Simulation summary

According to PET-MAD-S 1.6 (machine-learned potential), HgZnTe2 [R3m, no. 160] ((0001) in-plane biaxial strain of +1.2%) (remark: without LO-TO splitting) has a top optical phonon of 172 cm-1. According to r2SCAN meta-GGA, α-Zr [P63/mmc] (remark: without LO-TO splitting) has a top optical phonon of 144 cm-1. According to PET-OMat-S (machine-learned potential), TiRuPtSi2 [I-4m2] (remark: without LO-TO splitting) has a top optical phonon of 566 cm-1. According to PBE+D3(BJ), a two-dimensional crystal of SnO (remark: without LO-TO splitting) has a top optical phonon of 585 cm-1. At the PBE+D3 level, MgHgS2 [R3m] (-0.8% uniaxial strain along [11-20]) (remark: without LO-TO splitting) shows a top optical phonon of 344 cm-1. At the DFT (PBEsol) level, TiCoCu2 [P4mm, no. 99] (remark: without LO-TO splitting) shows a top optical phonon of 294 cm-1. According to DFT (PBE), Sc2InAlN4 [C2/m, no. 12] (ε_[100] = +0.8%, uniaxial) (remark: without LO-TO splitting) has a top optical phonon of 633 cm-1. According to PET-OMAD-S (machine-learned potential), Pt2Pb7Sn [Cm, no. 8] (remark: without LO-TO splitting) has a top optical phonon of 130 cm-1. At the PET-MAD-S 1.6+D3(BJ) (machine-learned potential) level, GaAl2BN4 [Cm, no. 8] (remark: without LO-TO splitting) shows a top optical phonon of 940 cm-1. According to PET-OMat-S (machine-learned potential), VTa3Si4 [Pmmm, no. 47] (remark: without LO-TO splitting) has a top optical phonon of 401 cm-1. At the MACE-MPA-0 (machine-learned potential) level, anti-Ruddlesden–Popper Ca4As2O (ε_[001] = +2%, uniaxial) (remark: without LO-TO splitting) shows a top optical phonon of 407 cm-1. According to PBE+D3(BJ), W2S3Se [Pmm2, no. 25] (ε_[001] = -1%, uniaxial) (remark: without LO-TO splitting) has a top optical phonon of 432 cm-1. At the DFT (PBEsol) level, FeSi-type RuSi [P2_13, no. 198] (3 GPa) (remark: without LO-TO splitting) shows a top optical phonon of 456 cm-1. According to DFT (PBEsol), MnAuSb [F-43m] (on the lattice of MnPtSb) (remark: without LO-TO splitting) has a top optical phonon of 182 cm-1. According to DFT (PBEsol), Al4P2AsSb [Pmm2, no. 25] (8 GPa) (remark: without LO-TO splitting) has a top optical phonon of 460 cm-1. At the DFT-LDA level, LaYO3 [P3m1] (-1.5% biaxial strain in the (10-10) plane) (remark: without LO-TO splitting) shows a top optical phonon of 518 cm-1.